Simulation summary

CCSD(T) with measured sublimation enthalpies and rev-vdW-DF2's formation energy of the solid gives the reaction Ni(CH2CHCH2)2(g) + 2 SiH3CH3(g) → NiSi2(s) + 3 C2H4(g) + C2H2(g) + 4 H2(g) a heat of reaction at 298 K (ΔH) of 1.77 eV.
ωB97X-D3(BJ) predicts that the product complex for the gas-phase ligand-exchange reaction MoH(O)$_{2}$Br + AlH$_{3}$ → MoH$_{2}$(O)$_{2}$ + AlH$_{2}$Br (multiplicity: singlet) has a distance between the Al and Br atoms that become bonded in the reaction of 2.58 Å and an Al-Br MBO (bond formed on reaction) of 0.42.
r2SCAN predicts that an antimony-on-gallium substitution in GaAs (ground-state configuration in each charge state) has a (+/2+) level relative to the valence band maximum of 0.47 eV, a pressure derivative of the (+2/+1) level position above the valence-band maximum of 11 meV/GPa and a linear pressure coefficient of E$_{CBM}$ − ε(+2/+1) of 100 meV/GPa.
HSE06 on r²SCAN geometries gives an O atom (bonded to 2 Ga and 1 Zn; to 3 Ga without the defect; 2.88 Å from the defect) at an O vacancy holding one H (charge -1; as H on metal; the missing O was bonded to 3 Ga; nearest metals Ga at 1.5 Å, Ga at 2.1 Å, Ga at 2.4 Å, Ga at 3.7 Å and Ga at 3.8 Å) in In-Ga-Zn oxide (amorphous, 1:4:1 metal atomic ratio) (remark: such values missed their lab check; a learned potential made the glass; metals trap two of the electrons, and in HSE06 such forms are almost never as stable as charge +1) a ¹⁷O C_Q of 5.05 MHz.
optB86b-vdW on r²SCAN geometries gives a scandium-on-titanium substitution in Ti$_{2}$CN [No. 141] (ordered phase of the alloy) (remark: not checked against measurements) a heat of solution of scandium (references: bulk Sc and bulk Ti) of 0.28 eV.
ωB97M-V//r²SCAN+rVV10 gives the reaction Zr* + 4 F* + 2 CF3COOH(g) → Zr vacancy + ZrF2(CF3COO)2(g) + 2 HF(g) at a top Zr atom (originally bonded to 6 F; already out on the surface, 6.4 Å from its lattice site) on fluorinated monoclinic ZrO2(-111), with 18.0 F per nm² (in a rebuilt form of the surface, 1.33 nm² cell) (remark: r2SCAN+rVV10 missed its lab check on which materials etch; the surface has many rebuilt forms, and lower ones may exist; the surface is metastable, as it has a lower form) an energy of the overall reaction per atom removed of 2.94 eV.
PW6B95-D3(BJ)//ωB97X-D3(BJ) predicts that the reactant complex (RC) for the abstraction TiCl$_{4}$(g) + GeH$_{3}$(g) → TiCl$_{3}$(g) + GeH$_{3}$Cl(g) (spin-1/2 state) (remark: not checked against measurements) has a relative enthalpy at 298 K (vs. separated reactants) of -7.4 kJ mol⁻¹.
PBE0-D3(BJ)//ωB97X-D3(BJ) gives the gas-phase ion-pair formation e⁻ + MoO(NMe2) → MoO⁻ + NMe2⁺ (rearranged) + e⁻ (remark: not checked against measurements; a ground state's spin is unsure) a thermochemical onset at 0 K of 8.48 eV.